Simulation summary

rutile GeO2 (space group P42/mnm), Os on Ge's site, charge +1, spin 3/2, about D2h symmetry, nucleus: Os with 6 O at 1.93 to 1.94 Å, part of the defect and with the most spin by PBEsol on HSE06 geometries (remark: transition-metal guests' couplings missed their lab check; the ground state is unsure; not a gapped ground state in this method; much of the isotropic part may be the PAW potential's error; the PAW potential made test molecules' isotropic parts too large; the orbital term is left out, and may be large; the isotropic part lacks core polarization) -> isotropic hyperfine parameter a of ¹⁸⁹Os -168 MHz
amorphous mixed oxide of indium, gallium and zinc in the atomic proportions 1:4:1, O atom (bonded to 3 Ga at 1.87 to 1.99 Å), defect-free, quenched sample 4 by HSE06 on r2SCAN geometries (remark: such values missed their lab check; a learned potential made the glass) -> nuclear quadrupole coupling constant C_Q of ¹⁷O 4.82 MHz
amorphous phase of Ru50W50, melt-quenched by r2SCAN on PBEsol geometries (remark: a learned potential made the glass) -> N(E_F) 0.78 states/(eV atom)
alpha-Al2O3 (space group R-3c), Ca on Al's site next to Ge on Al's site, charge +2, spin 1, about C1 symmetry, nucleus: Ge with 6 O at 1.87 to 1.93 Å, part of the defect, 5.3 Å from the atom with the most spin by PBEsol on HSE06 geometries -> germanium-73 quadrupole coupling constant (QCC) -3.50 MHz, net unpaired spin inside the atomic Voronoi polyhedron 0.000 electrons
elementary step Mo(acac)3* → Mo(acac)2* + acac* on Mo(110) with 4.6 CH3 nm⁻² preadsorbed, 1.75 nm² cell, acac: acetylacetonate by harmonic transition-state theory on RPBE//rev-vdW-DF2 (remark: may be too fast, as any rise to the separated fragments isn't counted; the reactant is unbound in this method, so this means little) -> log10 of the forward rate coefficient in s⁻¹ at 200 °C -3.7, log10 of the forward rate coefficient in s⁻¹ at 300 °C -0.8, log10 of the forward rate coefficient in s⁻¹ at 400 °C 1.3
amorphous mixed oxide of indium, gallium and zinc in the atomic proportions 3:1:1, In atom (bonded to 6 O; 3.95 Å from the defect) at an O vacancy holding one H (charge +1; as H on metal; the missing O was bonded to 3 In and 1 Zn; nearest metals In at 2.1 Å, In at 2.2 Å, Zn at 2.2 Å, In at 2.4 Å and Ga at 2.9 Å) by HSE06 on r2SCAN geometries (remark: such values missed their lab check, which had only other elements; a learned potential made the glass) -> indium-115 quadrupolar coupling C_Q 126 MHz
α-quartz silicon dioxide, phosphorus–boron complex (P_Si–B_Si), net spin 1 μB at charge -1 and 0 μB at charge -2, in a metastable form at charge -1 by DD-r2SCAN + one-dimensional multiphonon theory with HSE06 coupling (remark: one charge is never the lowest (negative U); the pair isn't bound at some charges; one vibration describes it poorly; the repulsion is overstated; such values missed their lab check badly, and real capture can be far faster) -> electron capture cross-section σ_n at 300 K via direct multiphonon emission, defect charge q = -1 before capture 5e-19 cm²
amorphous HfO2 slab bearing 6.7 OH per square nanometer of surface, band of the O-H stretch of OH bonded to two Hf (2 modes per cell) at the reacting site after the step O-H* + O-HfCl3* → (O)2HfCl2* + HCl (earlier: HfCl4 binds at O-H and loses Cl as HCl), 1.2 nm² cell by r2SCAN+rVV10 (remark: such values missed their lab check in r2SCAN+rVV10; one small patch, and a learned potential made the glass; the product may have lower forms) -> mean harmonic wavenumber weighted by IR intensity 3783 cm-1, band position with Morse anharmonic correction 3597 cm-1, harmonic frequency with H replaced by D 2753 cm-1
non-crystalline Ga-Zn oxide of metal composition Ga:Zn = 1:5, O atom (neighbours Ga at 1.90 Å (which has 4 O), Ga at 2.02 Å (5 O), Zn at 2.06 Å (4 O), Zn at 2.12 Å (4 O); 3.36 Å from the defect) at an O vacancy (charge +2; the missing O was bonded to 1 Ga and 2 Zn; nearest metals Zn at 1.8 Å, Zn at 1.8 Å, Ga at 2.9 Å, Zn at 3.1 Å and Zn at 3.5 Å) by LAK on r2SCAN geometries (remark: such values missed their lab check; a learned potential made the glass) -> nuclear quadrupole coupling constant C_Q of ¹⁷O 3.03 MHz, quadrupole asymmetry parameter η 0.55
GeS2 glass, one HF molecule, at one cell's lowest site, centred 3.04 Å from the nearest atom of the undisturbed glass, closest contacts H to S 2.14 Å and H to Ge 3.05 Å by rev-vdW-DF2 on r2SCAN+rVV10 geometries (remark: not checked against measurements; a learned potential made the glass) -> incorporation energy E_inc (free-gas reference, negative means bound) -0.41 eV
tetragonal rutile SnO2, rhenium dopant on a tin site, total magnetic moment 0 μB for q = +3 and 1 μB for q = +2 by HSE06 + one-dimensional multiphonon theory (remark: the repulsion is overstated; such values missed their lab check badly, and real capture can be far faster) -> direct NMP hole capture cross section, 300 K, charge state +2 5.6e-24 cm², direct NMP hole capture cross section, 450 K, charge state +2 4.8e-23 cm², hole capture coefficient C_p at 300 K by direct multiphonon capture, initial charge state +2 5.6e-17 cm³/s, apparent activation energy E_σ for hole capture at charge +2, from the cross-section near 300 K 0.15 eV
S adsorbed on clean Rh(100), coverage 10.5 nm⁻², 1.15 nm² cell by r2SCAN+rVV10 (remark: a rebuilt layer, which a real surface needn't reach; from a provisional projection; its electronic state is in doubt; r2SCAN+rVV10's magnetism here may be an artefact) -> average S–Rh ICOHP of added S bonded to 4 Rh -2.73 eV, mean S-Rh bond order (ICOBI) for added S bonded to 4 Rh 0.44
H_i near the Si3N4/GaN(1-100) interface, 1.3 Å into the amorphous Si3N4 from interface 2, bonded to 1 N at charge +1, bonded to 1 Si at charge -1 by DFT-HSE06 (remark: one site in one model; its depth differs with its charge) -> integrated spin density in charge state +1 0.00 μB, d_min of the H atom (bond to N, q = +1) 1.033 Å, q_IAO(H), charge state +1 0.33 e
interstitial O near the a-La2O3/a-SiO2 interface, 1.8 Å into the amorphous La2O3 from interface 1, bonded to 4 La at charge +2, bonded to 4 La at charge -2, Fermi level at the VBM of amorphous La2O3, against O2 molecules by DFT-HSE06 (remark: one site in one model; the defect moves or rebonds away from this site; not converged with the cell's size; not checked against measurements) -> formation energy, charge state +1 -1.23 eV, formation energy, charge state 0 -0.40 eV
pseudomorphic Al0.25Ga0.75N/GaN(0001), N atom (bonded to 4 Ga at 1.98 to 2.13 Å and 1 Al at 2.21 Å; 4.9 Å from the defect's centre; 1.2 Å into the Al0.25Ga0.75N from the interface at the Ga face (0001) of GaN) at an N vacancy (charge +3; 6.1 Å into the Al0.25Ga0.75N from the interface at the Ga face (0001) of GaN) in a stack by r2SCAN ΔSCF on HSE06 geometries (remark: atoms' shifts narrowly missed their lab check; one small model of the interface; the alloy is an ordered stand-in; includes this model's interface dipole) -> ΔE_B(N 1s) with respect to the mean E_B inside the GaN without the defect 1.19 eV
clean rhenium (0001) surface, ordered monolayer of the phosphonic acid C6H7O3P (R-PO(OH)2 → RPO3H* + ½ H2, R = phenyl), 4.36 molecules per nm², 2 per cell by r2SCAN+rVV10 on rev-vdW-DF2 geometries (remark: this kind of calculation missed its lab check; such changes were mostly too negative) -> ΔWF upon coating -2.78 eV
rock-salt SrO with 1 Ba for Sr in 16 formula units, stress-free, space group Im-3m by DFT-PBEsol (remark: not checked against measurements) -> lowest optical phonon frequency at q = 0 (32-atom cell, no non-analytic correction) 91 cm-1, max. optical phonon freq. at Γ (32-atom cell, no NAC) 431 cm-1
amorphous mixed oxide of indium, gallium and zinc in the atomic proportions 2:1:3, Zn atom (bonded to 4 O; 3.64 Å from the defect) at an O vacancy (charge 0; the missing O was bonded to 1 Ga and 3 Zn; nearest metals Ga at 1.6 Å, Zn at 1.7 Å, Zn at 1.9 Å, Zn at 2.4 Å and Zn at 3.4 Å) by LAK on r2SCAN geometries (remark: such values missed their lab check; a learned potential made the glass) -> nuclear quadrupole coupling constant C_Q of ⁶⁷Zn 19.2 MHz
reaction ZrF4(g) + 4 SiH3N(CH3)2(g) → ZrSi2(s) + 4 CH3NCH2(g) + 2 SiF2(g) + 8 H2(g) by optB88-vdW//rev-vdW-DF2 (remark: this method missed its lab check, putting depositions too far uphill) -> reaction energy from total electronic energies 8.07 eV, thermodynamic driving force as ΔG of reaction at 200 °C, each gas at 1 bar 1.70 eV, thermodynamic driving force as ΔG of reaction at 300 °C, each gas at 1 bar 0.58 eV, thermodynamic driving force as ΔG of reaction at 400 °C, each gas at 1 bar -0.55 eV
germanium (Ge), sulfur–indium complex (S_Ge–In_Ge), at the measured lattice, charge 0, spin 1/2, about C3v symmetry, nucleus: Ge with 4 Ge at 2.45 Å, 7.93 Å from the atom with the most spin, mean of 6 alike by r2SCAN on HSE06 geometries (remark: the cell is far too small for this state; sensitive to the k-mesh; the isotropic part lacks core polarization) -> ⁷³Ge Fermi contact hyperfine interaction -12.9 MHz, anisotropic ⁷³Ge hyperfine coupling constant b (A∥ = a + 2b) -0.28 MHz
a 5-atom Au cluster on W(110), with half a layer of O in threefold hollows (2×1), lowest form found, unreacted with the surface by DFT-PBEsol (remark: the same calculation in r2SCAN+rVV10 missed its lab check; a larger cell may hold a lower, longer shape) -> energy gain per atom on clustering of isolated adatoms (positive if clustering is favorable) -0.04 eV, E_(N−1) + E_1 − E_N (adsorbed clusters and isolated adatom) -0.27 eV, per-atom energy with the bulk metal as zero 0.38 eV, per-atom atomization energy of the supported cluster, to free atoms and the bare surface 3.35 eV, splitting energy into 3-atom + 2-atom adsorbed clusters -0.90 eV
amorphous SiO2 with one OH group per six Si atoms (Si36O75H6 model), reaction Si-OH + H2S → Si-SH + H2O of one molecule with one Si-OH bond, at one 1.61 Å bond picked as typical, with the attacked Si bonded to 4 O, and the leaving O to 1 H and 1 Si at an angle of 117° to the bond by r2SCAN+rVV10 (remark: not checked against measurements; the glass is a bond-switching model) -> encounter complex energy relative to the infinitely separated molecule and glass -0.27 eV
zinc telluride (ZnTe), interstitial oxygen atom (O_i), in the lowest form on its migration path by DFT-r2SCAN (remark: not checked against measurements) -> elastic dipole P at charge -2, Fermi level at the valence band maximum, with P_ij = P δ_ij (positive for expansion of the host) 3.2 eV
bare In0.5Ga0.5As(110), etch step NF3(g) → F (on 1 In) + NF2 (on 1 As) (NF3 breaking its N-F bond), 1.46 nm² cell by r2SCAN+rVV10 (remark: the alloy is an ordered stand-in) -> Δμ_⊥ per cell (initial surface → TS, outward positive) 0.08 e Å, change Δp in the outward component of the cell's electric dipole moment from the starting surface to the final state with products adsorbed -0.38 e Å